[DFT-HSE06] rhombohedral CrTi3Sn2(PO4)6 in R3, #146: theoretical least direct gap = 1.24 eV, theoretical band gap with spin-orbit coupling = 1.24 eV
[r2SCAN+rVV10] monoclinic Na2Pb3PuSe6 in C2/m, #12: largest spin moment within a sphere = 4.31 μB
[DFT-r2SCAN] Gd3NbO4S3 in Pna21: Curie Weiss temperature = -17 K
[r2SCAN+U] monoclinic K2UI2Br4 in C2/m, #12: energy above hull = 15 meV/atom, density = 4.08 g/cm³